| compound | symmetry | case | theory | V/N [Å^3/atom] |
|---|---|---|---|---|
| CuCd<sub>2</sub>GaS<sub>4</sub> | Cm | - | MACE-MPA-0 (machine-learned potential) | 23 |
| AlB<sub>3</sub>N<sub>3</sub>P | Pmm2 | - | PET-OMat-S+D3(BJ) (machine-learned potential) | 11 |
| Hg3S2Te | C2 | +2.4% biaxial strain in the (100) plane | rVV10 | 29 |
| Hf<sub>2</sub>Mo<sub>2</sub>CN<sub>3</sub> | P-6m2 | -3% strain applied along the [11-20] axis | PET-MAD-S 1.6 (machine-learned potential) | 11 |